crystal	system	theory	remark	breaking Si-Cl bond distance at the TS [angstrom]	imaginary frequency of the transition state (magnitude, rigid slab) [cm-1]	q_ads(TS), net Bader charge [e]	ZPE difference between transition state and initial state [eV]
the reaction SiHCl* → SiH* + Cl* on Rh(100)	-	rev-vdW-DF2	the saddle is mainly another motion than the bond's breaking	2.29	41	0.44	0.00
cleavage of SiH3Cl* into SiH3* + Cl* on a CoSi2(111) slab terminated by Si and pre-covered by 1.3 diisopropylacetamidinate per nm²	1.49 nm² cell, iPr-amd: N,N'-diisopropylacetamidinate	rev-vdW-DF2	-	2.36	27	-0.47	-0.05
SiBrCl3* → SiBrCl2* + Cl* on the Si/Ti-terminated C54-TiSi2(131) surface (lattice parameters a < b < c)	-	rev-vdW-DF2	-	2.18	61	-0.35	-0.02
Si2Cl6* → SiCl2SiCl3* + Cl* on tetragonal MoSi2(112), Si-terminated, 1.8 C6H6 nm⁻² precoverage	A = 1.65 nm²	rev-vdW-DF2	-	2.10	98	-0.29	-0.02
TaSi2(10-12) surface reaction SiHCl3* → SiHCl2* + Cl* (Si-terminated slab, 11.8 at./nm² of preadsorbed Si)	A = 1.53 nm²	rev-vdW-DF2	-	2.21	50	-0.42	-0.02